At the r2SCAN meta-GGA level, a Ga atom (bonded to 5 O; 3.73 Å from the defect) at interstitial H (charge +1; as a hydroxyl; nearest metals Ga at 2.4 Å, Ga at 2.5 Å, Ga at 2.5 Å, Ga at 2.6 Å and Zn at 2.8 Å) in InGaZnO4 (amorphous, low density, 5.24 g/cm³) (remark: such values missed their lab check; a learned potential made the glass) shows a C_Q(⁷¹Ga) of -21.0 MHz and an EFG asymmetry parameter η of 0.48.
At the HSE06 on r2SCAN+rVV10 geometries level, a free-standing (-111) slab of monoclinic (P21/c) ZrO2 with 2 cation layers (pristine surfaces, 2D lattice optimized, areas of the initial as-cut cell) (remark: not checked against measurements; the k-mesh can miss a band edge) shows an ionisation energy (mean of both faces) of 7.93 eV, an average electron affinity (EA) of the top and bottom surfaces of 2.34 eV and a calculated band-gap energy (counting any surface states) of 5.59 eV.
At the rev-vdW-DF2 level, cyclo[CH2CH2CHCHCH] adsorbed on Ru(10-11) (remark: this method missed its lab check) shows a formation energy relative to CH4(g) and H2(g) of 3.21 eV.
At the r2SCAN+rVV10 level, the reaction Ta-O + HF → Ta-F + H-O of one molecule with one Ta-O bond in Ta2O5 with an amorphous structure (before gas exposure, at one 2.06 Å bond chosen for a low TS, where the attacked Ta is 5-fold coordinated by O and the leaving O is 2-fold coordinated by Ta with a bond angle of 139°) (remark: a learned potential made the glass) shows a QTAIM charge of the attacked Ta center of 2.92 e and a partial charge (Bader) on the leaving O of -1.13 e.
According to ωB97M-V/SMD//B3LYP-D4, Ti–N bond scission by H2SO4(aq) in the Ti(OH)3-NHTi(OH)3 cluster model of an oxidized Ti nitride surface (pathway with the new ligand coordinating to the metal first, 3 additional explicit waters, preformed etchant complex at 1 mol/L) (remark: this method missed its lab check; rough, as its top isn't a saddle; the metal has fewer neighbors than in many solids, so may react far more easily than its film; the metal may hold too few waters; ωB97M-V's barriers on metals are below measured ones; forms with a further bridge, which can be much lower, were left out) has a gas-phase electronic contribution to the activation free energy at 25 °C of 84.9 kJ mol⁻¹, a continuum solvation contribution to ΔG‡ at 25 °C of -30.9 kJ mol⁻¹, a ZPE correction to the activation free energy at 25 °C of -8.3 kJ mol⁻¹, a thermal enthalpy part of the Gibbs energy barrier at 25 °C of 3.6 kJ mol⁻¹ and an entropic component of the activation free energy (−TΔS, 25 °C) of -8.6 kJ mol⁻¹.
According to PBEsol on HSE06 geometries, the C_{i}–Sb_{Si} center in silicon (charge 0, spin 1/2, about Cs symmetry, nucleus: Sb with 4 Si at 2.57 to 2.67 Å, part of the defect, 3.29 Å from the atom with the most spin) has a ¹²¹Sb NQCC of -86.8 MHz and a site spin magnetisation (Voronoi-cell integration) of 0.036 electrons.
According to r2SCAN meta-GGA, wurtzite AlN with Y on 25% of the cation sites (stress-free, one quasi-random Al36Y12N48 cell) (remark: the same calculation in r2SCAN+rVV10 missed its lab check) has a squared thickness-mode coupling factor k_t² of 10.7 %.
According to HSE06 + Boltzmann transport with a constant mean free path, HfPtSi (Pnma) (r2SCAN cell and atomic positions, with c > a > b) (remark: the same calculation in r2SCAN missed its lab check; its Fermi surface is small, so slight doping could change this greatly; the mean Hall coefficient's sign depends on the scattering that is assumed) has a 1/(e·abs(mean R_H)) at 295 K of 0.177 ×10²² cm⁻³ and a carrier Hall mobility normalised to a mean free path of 1 nm at 295 K of 2.01 cm² V⁻¹ s⁻¹.
At the RPBE//rev-vdW-DF2 level, MoO2 adsorbed on Mo(111) (remark: the same calculation in rev-vdW-DF2 missed its lab check on binding energies) shows a harmonic Gibbs free energy of adsorption at 10 Pa and 200 °C of -4.47 eV, a harmonic Gibbs free energy of adsorption at 10 Pa and 300 °C of -4.18 eV and a harmonic Gibbs free energy of adsorption at 10 Pa and 400 °C of -3.89 eV.
According to PBE0-D3(BJ)//ωB97X-D3(BJ), the formation of the HOCH⁺/H⁻ ion pair in electron collisions with free CH2OH molecules (parent molecule: hydroxymethyl radical) (remark: not checked against measurements) has a thermodynamic threshold energy at 0 K of 11.75 eV.
According to ωB97M-V//ωB97X-D3(BJ), the gas-phase ion-pair formation e⁻ + SiH3OO → O2⁻ + SiH3⁺ + e⁻ (parent molecule: silylperoxyl radical) (remark: not checked against measurements) has a thermodynamic threshold energy at 0 K of 9.72 eV.
According to transition-state theory on r2SCAN+rVV10, the reaction As-Se + H2O → As-OH + H-Se of one molecule with one As-Se bond in As2Se3 with an amorphous structure (breaking one 2.52 Å bond, chosen for its low saddle-point energy, between an attacked As with 3 Se ligands and a leaving Se linking 2 As at an angle of 87°) (remark: not checked against measurements; a learned potential made the glass; may be several orders of magnitude too high; no tunnelling or back reaction) has a log₁₀ k (k in s⁻¹, from the reactant complex, 25 °C) of 3.0.
At the r2SCAN-D4//ωB97X-D3(BJ) level, the gas-phase dissociative ionization e⁻ + GeH3Ph → GeH2Ph⁺ + H + 2 e⁻ (remark: not checked against measurements) shows a thermodynamic threshold energy at 0 K of 10.24 eV.
According to RPBE, Ni_{Rh} in rhodium (remark: the same calculation in PBEsol missed its lab check) has a relaxation volume of -2.5 Å^3, a strain derivative of the formation energy under tensile biaxial strain in the (111) plane of 56 meV/% and a dE_f/dε (uniaxial stress ∥ [100], tensile ε > 0) of 15 meV/%.
At the r2SCAN meta-GGA level, a dangling bond on a Si atom back-bonded to three Si atoms, with F added, near the interface between Al2O3 and Si(001) (0.6 Å into the silicon from its lower (001) interface with Al2O3 (interface 2)) (remark: one site in one model; the site was built around H, so may be tight; a lower structure may be missing; not checked against measurements) shows a F binding energy at fixed charge state q = 0 (free-atom reference, positive = bound) of 5.90 eV, a dissociation energy to release a free F atom with the Fermi level at the VBM of Si (positive if bound) of 5.90 eV, a binding energy E_b with respect to a free F atom (E_F at Si mid-gap, E_b > 0 if bound) of 5.90 eV and a binding energy E_b with respect to a free F atom (E_F at the Si CBM, E_b > 0 if bound) of 5.64 eV.
According to r2SCAN+rVV10, polar orthorhombic Hf0.5Zr0.5O2 (space group Pca2₁) (in-plane cell vectors of the polar phase's (001) plane scaled by +1% biaxial strain, own orientation of lowest energy, one special quasi-random Hf16Zr16O64 cell) (remark: not checked against measurements) has a shortest axis of the pseudocubic unit cell of 5.013 Å, a second-longest pseudocubic lattice parameter of 5.090 Å and a longest cell edge in the pseudocubic setting of 5.303 Å.